DFT results

Formula, System, Theory, Remark, Result
"bare NiSi(010), in the setting Pnma, whose b is the shortest axis", "surface Ni atom (bonded to 4 Si, and to Cl and Mo of the adsorbate; 0.4 Å above the adsorbate-free surface's top heavy atom) beside intact adsorbed MoO2Cl2, coverage 0.89 per nm²", PBEsol ΔSCF on r2SCAN+rVV10 geometries, "its lab check passed, but had no case like this; the thin slab distorts; the surface is metastable, as it has a lower form; its calibration, in a metal, may not carry over", Ni 2p3/2 core-level binding energy relative to E_F (calibrated against one experimental peak) 852.88 eV
pristine NiAl (110) facet, "surface Ni atom (bonded to 6 Al and 4 Ni, and to Si of the adsorbate; 0.2 Å below the adsorbate-free surface's top heavy atom) beside intact adsorbed Si(OEt)4, adsorbed at a surface density of 1.08 × 10¹⁴ per cm²", RPBE ΔSCF on r2SCAN+rVV10 geometries, "its lab check passed, but had no case like this; partly dissociated, with a bond stretched by over 18%", Ni 2p3/2 core-level binding energy relative to E_F (calibrated against one experimental peak) 853.28 eV; Ni 2p3/2 relative binding energy (substrate line set to zero) 0.41 eV